Formula	Symmetry	Case	Functional	Remark	Result
gas-phase reaction HfCp2Cl2 + cyclo[CH2SiH2CH2SiH2] → Hf(CH2SiH2CH2SiH2Cl)Cp2Cl	-	second reactant: a molecular model of a carbosilane ring of two Si; surface modeled: a low-k organosilicate	PBE0-D3(BJ)//ωB97X-D3(BJ)	not checked against measurements; another of the model's groups binds in the highest saddle, which may lie too low	activation enthalpy ΔH‡ at 298 K for the singlet pathway from isolated reactants 154.3 kJ mol⁻¹
reaction RhH* + H* → Rh* + H2* on Si-terminated MnP-type RhSi(011) (axes b < a < c)	-	-	optB88-vdW//rev-vdW-DF2	the same calculation in rev-vdW-DF2 missed its lab check; the saddle is only one stage's, and another may be higher; DFT didn't follow the whole path	reaction barrier referenced to the separately adsorbed reactants 1.13 eV
amorphous 2:2:1 indium-gallium-zinc oxide	-	O atom (bonded to 3 In and 1 Ga at 1.94 to 2.29 Å), no defects, quench #3	HSE06 on r2SCAN geometries	such values missed their lab check; a learned potential made the glass; the sign means little, as η is near 1	¹⁷O NMR quadrupolar coupling parameter C_Q 1.89 MHz
CuAu-I Ga0.5Al0.5As	-	chromium-on-gallium substitution (Cr_Ga), ordered alloy, chemical potentials referenced to the elemental phases	rev-vdW-DF2 with HSE06 band edges	not checked against measurements	defect formation energy at mid-gap 1.84 eV; most stable charge state with the Fermi level at midgap 0.00 e
rock-salt MgO with 1 Be for Mg in 16 formula units	-	(001) film at +1% biaxial strain, space group Cm, pseudocubic axes a ≤ b	GGA-PBEsol	not checked against measurements	lattice parameter a 4.239 Å; lattice parameter b 4.239 Å; lattice constant c 4.170 Å; V/f.u. 18.73 Å^3; maximum deviation of the cell angles from 90° 0.2 degrees
LaMgGa	P-62m	r2SCAN structure	r2SCAN + Boltzmann transport with a constant relaxation time	this method missed its lab check on Hall coefficients for a constant mean free path; so anisotropic that a polycrystal's value can lie far from the mean	normal Hall coefficient at 295 K (low field along a, negative for n-type conduction) -111 ×10⁻¹⁰ m³/C; initial slope dρ_H/dB of the ordinary Hall resistivity at 295 K for B ∥ c (negative if electron-like) 167 ×10⁻¹⁰ m³/C; direction-averaged ordinary low-field Hall coefficient RH at 295 K (negative for electrons) -18.1 ×10⁻¹⁰ m³/C
aluminium phosphide	F-43m	Ge on Al's site at the intrinsic stacking fault on (111), in the q = +1 charge state	HSE06 on r2SCAN geometries (VASP)	not checked against measurements; uncertain by about 0.005 eV from the potential step across the fault	dopant segregation energy at the site closest to the fault plane, taken from the side of the polar fault with the lower dopant energy, negative values meaning segregation is favored 0.055 eV; dopant segregation energy at the most favorable site near the fault, taken from the side of the polar fault with the lower dopant energy, negative values meaning segregation is favored 0.018 eV
Si-terminated NbSi2(10-12) surface with one Si atom at 4.1 Å depth replaced by Br	-	-	BEEF-vdW on rescaled rev-vdW-DF2 geometries	the same calculation in rev-vdW-DF2 missed its lab check on pure metals	substitution energy ΔE_sub (Br source: HBr gas minus 0.5 H2, Si sink: solid Si) 3.18 eV
[Ce(C2H6O7P2)(H2O)7]²⁺(aq)	-	tricapped trigonal prismatic, singlet, ligand bound by 2 phosphoryl O, protonated at alcohol O and phosphoryl O ×2; ligand, in any protonation state: 1-hydroxyethane-1,1-diphosphonate	B3LYP-D4/C-PCM with no outer waters	-	O–H bond length of the H with the most positive partial charge 0.974 Å; zero-point energy correction 733.3 kJ mol⁻¹; coordination number of the Ce center 9
phosphosilicate glass (PSG) with P:Si = 1:8 (Si32P4O74 model)	-	one triplet O2 molecule	rev-vdW-DF2 on r2SCAN+rVV10 geometries	not checked against measurements; the glass is a bond-switching model; the search can miss sites where the gas takes an electron or reacts	solution energy at the most stable site (relative to the free gas, negative if bound, median of 5 cells) -0.26 eV
gaseous Rh(OAc)2⁺	-	singlet, cation of: bis(acetato)rhodium	B2GP-PLYP-D3(BJ)//ωB97X-D3(BJ)	a ground state's spin is unsure	ΔE(singlet → triplet) excluding zero-point energy 0.05 eV
a free-standing (001) film of 6 cation layers cut from polar orthorhombic (Pca21) HfO2	-	polar axis c, 1×2 cell, with 2 × (OH⁻ added on the positive face and H⁺ added on the negative face), doped with 2 Nd for Hf and 1 O vacancy per 52 Å² cell, dopants in the middle layers	LDA on r2SCAN+rVV10 geometries	not checked against measurements; the doped film is only metastable; sensitive to the arrangement of H; its sign can depend on which middle layer the dopants took	change in E_vac(positive polar face) − E_vac(negative polar face) due to doping -1.41 eV
H2O adsorbed on the clean RuAl(110) surface	-	molecularly adsorbed at 1.00 per nm²	vdW-DF2	the same calculation in r2SCAN+rVV10 missed its lab check	energy of adsorption, negative when adsorption is favorable -0.38 eV
amorphous ternary oxide containing indium and zinc in a mole ratio of 1 to 1	-	O atom (neighbours Zn at 1.85 Å (which has 3 O), In at 2.09 Å (5 O), Zn at 2.10 Å (4 O), Zn at 2.22 Å (4 O); 2.76 Å from the defect) at an O vacancy (charge 0; the missing O was bonded to 2 In and 3 Zn; nearest metals Zn at 1.7 Å, In at 2.0 Å, Zn at 2.2 Å, Zn at 2.6 Å and In at 2.6 Å), smeared by 1 eV, energy axis anchored to the peak position measured for ZnO	r2SCAN with half a core hole	such values missed their lab check; a learned potential made the glass	O K-edge onset energy (σ = 0.25 Mb) 531.36 eV; E_centroid (O K-edge XAS, 528–548 eV) 538.46 eV; energy position of peak 1 of 3 in the O K-edge X-ray absorption near-edge structure 534.2 eV; energy of the 2nd of 3 peaks in the O K-edge XANES 537.6 eV; oxygen K-edge NEXAFS peak position (3rd peak out of 3) 546.2 eV
the aqueous cleavage of the Si-N bond of Si(OH)F2-NHSiH3 (a cluster model of silicon nitride) by H3PO4	-	3 further explicit waters, etchant at 1 mol/L, associative path	PBE0-D3(BJ)/SMD//B3LYP-D4	this method missed its lab check	G(reactant complex) − G(separated reactants) at 25 °C 14.1 kJ mol⁻¹; ΔG‡(TS1) vs. separated reactants (Si–O formation, 25 °C) 27.3 kJ mol⁻¹; ΔG(INT1, adduct) at 25 °C relative to separated reactants 15.5 kJ mol⁻¹; Gibbs free energy change from the isolated reactants to the second transition state (hydrogen transfer) at 25 °C 26.4 kJ mol⁻¹; Gibbs energy ΔG of the 2nd intermediate (addition complex) relative to the infinitely separated reactants at 25 °C 1.2 kJ mol⁻¹; free energy of the product complex with respect to the isolated reactants at 25 °C -33.7 kJ mol⁻¹
Si2N2O in the amorphous state	-	reaction Si-N + NH3 → Si-NH2 + H-N of one molecule with one Si-N bond, for one 1.79 Å Si–N bond chosen for its low-energy transition state, attacked Si coordinated by 4 N, leaving N by 3 Si, Si–N–Si angles 93° and 156° to that bond	rev-vdW-DF2 on r2SCAN+rVV10 geometries	the same calculation in r2SCAN+rVV10 missed its lab check on reaction energies; a learned potential made the glass	energy of the product minus that of the free molecule plus the empty glass -0.35 eV